First-principles data

When wurtzite GaN with Sc on 8.33% of the cation sites ((0001) film at +1% biaxial strain, one quasi-random Ga44Sc4N48 cell, uniform polarization reversal through the layered hexagonal structure) is calculated with DFT (PBEsol), the spontaneous polarization (half the charge switched along c) is 126.1 μC/cm².
We ran DFT-LDA on wurtzite Al0.67Sc0.33N with Ga on 16.7% of the cation sites ((0001) film at -2% biaxial strain, one quasi-random Al24Sc16Ga8N48 cell, uniform polarization reversal through the layered hexagonal structure) and found that its spontaneous polarization (half the charge switched along c) is 125.7 μC/cm².
When ZrO2 in space group Pca2₁ (No. 29) ((111) film at +2% biaxial strain, uniform polarization reversal with the polar and spacer layers swapping roles) is calculated with DFT-LDA (remark: not checked against measurements), the spontaneous polarization (half the charge switched along c) is 51.2 μC/cm².
We ran DFT-LDA on Mg-substituted wurtzite Al0.75Sc0.25N, 6.25% on cation sites, with 2.08% of N sites vacant to compensate (stress-free, one quasi-random Al33Sc12Mg3N47 cell, uniform polarization reversal through the layered hexagonal structure) and found that its spontaneous polarization (half the charge switched along c) is 106.7 μC/cm².
We ran r2SCAN meta-GGA on wurtzite Al0.67Sc0.33N with Mg on 2.08% of the cation sites and O on 2.08% of the anion sites (stress-free, one quasi-random Al31Sc16MgN47O cell, uniform polarization reversal through the layered hexagonal structure) and found that its spontaneous polarization (half the charge switched along c) is 109.3 μC/cm².
We ran r2SCAN meta-GGA on Zn-substituted wurtzite GaN, 6.25% on cation sites, with 2.08% of N sites vacant to compensate (stress-free, one quasi-random Ga45Zn3N47 cell, uniform polarization reversal through the layered hexagonal structure) and found that its spontaneous polarization (half the charge switched along c) is 130.1 μC/cm².
We ran DFT-LDA on B-doped wurtzite AlN with B on 12.5% of cation sites (stress-free, one quasi-random Al42B6N48 cell, uniform polarization reversal through the layered hexagonal structure) and found that its spontaneous polarization (half the charge switched along c) is 142.7 μC/cm².
We ran r2SCAN meta-GGA on wurtzite GaN with Gd on 33.3% of the cation sites (stress-free, one quasi-random Ga32Gd16N48 cell, uniform polarization reversal through the layered hexagonal structure) and found that its spontaneous polarization (half the charge switched along c) is 107.2 μC/cm².
When wurtzite Al0.67Sc0.33N with Y on 8.33% of the cation sites ((0001) film at +1% biaxial strain, one quasi-random Al28Sc16Y4N48 cell, uniform polarization reversal through the layered hexagonal structure) is calculated with DFT (PBEsol), the spontaneous polarization (half the charge switched along c) is 90.7 μC/cm².
When Sc-doped wurtzite AlN with Sc on 33.3% of cation sites ((0001) film at +2% biaxial strain, one quasi-random Al32Sc16N48 cell, uniform polarization reversal through the layered hexagonal structure) is calculated with r2SCAN meta-GGA, the spontaneous polarization (half the charge switched along c) is 96.8 μC/cm².
When Sc-doped wurtzite GaN with Sc on 25% of cation sites ((0001) film at +3% biaxial strain, one quasi-random Ga36Sc12N48 cell, uniform polarization reversal through the layered hexagonal structure) is calculated with r2SCAN meta-GGA, the spontaneous polarization (half the charge switched along c) is 107.0 μC/cm².
When w-AlN with 12.5% O on the anion sublattice and 4.17% compensating vacancies on the cation sublattice (stress-free, Al46N42O6 cell, uniform polarization reversal through the layered hexagonal structure) is calculated with DFT (PBEsol), the spontaneous polarization (half the charge switched along c) is 125.5 μC/cm².
We ran DFT (PBEsol) on B-doped wurtzite Al0.75Sc0.25N with B on 8.33% of cation sites ((0001) film at +1% biaxial strain, one quasi-random Al32Sc12B4N48 cell, uniform polarization reversal through the layered hexagonal structure) and found that its spontaneous polarization (half the charge switched along c) is 114.5 μC/cm².
We ran r2SCAN+rVV10 on Gd-doped wurtzite GaN with Gd on 4.17% of cation sites (stress-free, one quasi-random Ga46Gd2N48 cell, uniform polarization reversal through the layered hexagonal structure) and found that its spontaneous polarization (half the charge switched along c) is 131.2 μC/cm², its mean travel of the anions relative to the cations is 1.276 Å and its effective charge of an anion over its travel is -2.97 e.
We ran r2SCAN+rVV10 on Sc-doped wurtzite AlN with Sc on 27.1% of cation sites (stress-free, one quasi-random Al35Sc13N48 cell, uniform polarization reversal through the layered hexagonal structure) and found that its spontaneous polarization (half the charge switched along c) is 116.1 μC/cm², its mean travel of the anions relative to the cations is 1.091 Å and its effective charge of an anion over its travel is -3.00 e.
When wurtzite-structure AlN ((0001) film at -1% biaxial strain, uniform polarization reversal through the layered hexagonal structure) is calculated with r2SCAN+rVV10, the spontaneous polarization (half the charge switched along c) is 139.8 μC/cm², the mean travel of the anions relative to the cations is 1.210 Å and the effective charge of an anion over its travel is -2.95 e.
We ran DFT (PBEsol) on hexagonal wurtzite AlN with a cation-site Zn fraction of 8.33% and an anion-site O fraction of 8.33% (stress-free, one quasi-random Al44Zn4N44O4 cell, uniform polarization reversal through the layered hexagonal structure) and found that its spontaneous polarization (half the charge switched along c) is 130.1 μC/cm².
When Sc-doped wurtzite GaN with Sc on 41.7% of cation sites ((0001) film at -2% biaxial strain, one quasi-random Ga28Sc20N48 cell, uniform polarization reversal through the layered hexagonal structure) is calculated with r2SCAN+rVV10, the spontaneous polarization (half the charge switched along c) is 122.4 μC/cm², the mean travel of the anions relative to the cations is 1.275 Å and the effective charge of an anion over its travel is -2.94 e.
When Sc-doped wurtzite GaN with Sc on 16.7% of cation sites ((0001) film at -3% biaxial strain, one quasi-random Ga40Sc8N48 cell, uniform polarization reversal through the layered hexagonal structure) is calculated with DFT (PBEsol), the spontaneous polarization (half the charge switched along c) is 139.6 μC/cm².
We ran DFT-LDA on Mg-doped wurtzite ZnO with Mg on 66.7% of cation sites ((0001) film at -3% biaxial strain, one quasi-random Mg32Zn16O48 cell, uniform polarization reversal through the layered hexagonal structure) and found that its spontaneous polarization (half the charge switched along c) is 94.3 μC/cm².
When Sc-doped wurtzite AlN with Sc on 41.7% of cation sites ((0001) film at +1% biaxial strain, one quasi-random Al28Sc20N48 cell, uniform polarization reversal through the layered hexagonal structure) is calculated with r2SCAN meta-GGA, the spontaneous polarization (half the charge switched along c) is 96.0 μC/cm².
When wurtzite ZnO with Mg on 33.3% of the cation sites ((0001) film at 0% biaxial strain, one quasi-random Zn32Mg16O48 cell, uniform polarization reversal through the layered hexagonal structure) is calculated with DFT (PBEsol), the spontaneous polarization (half the charge switched along c) is 82.5 μC/cm².
We ran r2SCAN meta-GGA on Mg-doped wurtzite ZnO with Mg on 50% of cation sites ((0001) film at +2% biaxial strain, one quasi-random Zn24Mg24O48 cell, uniform polarization reversal through the layered hexagonal structure) and found that its spontaneous polarization (half the charge switched along c) is 70.8 μC/cm².
When B-doped wurtzite AlN with B on 16.7% of cation sites ((0001) film at -1% biaxial strain, one quasi-random Al40B8N48 cell, uniform polarization reversal through the layered hexagonal structure) is calculated with r2SCAN+rVV10, the spontaneous polarization (half the charge switched along c) is 147.8 μC/cm², the mean travel of the anions relative to the cations is 1.178 Å and the effective charge of an anion over its travel is -2.95 e.